Simulation summary

DFT (r2SCAN) gives Ag3AuIn8 (I4/m) a density of 8.870 g/cm³, a mean distance to the nearest neighbour of 2.911 Å, a lattice constant a of 9.633 Å and a lattice constant c of 11.61 Å.